Calculated properties

1. amorphous SiO₂ with 4.1×10¹⁴ OH/cm², isopropoxodimethylaluminium adsorbed on a full inhibitor layer of bis(dimethylamino)dimethylsilane (bound by SiMe2(NMe2)2 + H* → SiC4H12N* + C2H7N; 2.1 per nm²), less one molecule per cell,, supercell area of 1.45 nm²: HSE06-D3(BJ)//r2SCAN+rVV10 (remark: not checked against measurements; one patch of a glass that a learned potential made; the reference layer relaxed to a lower form; the slab has a lower form) energy change on adsorption of the intact molecule (negative if bound) -1.60 eV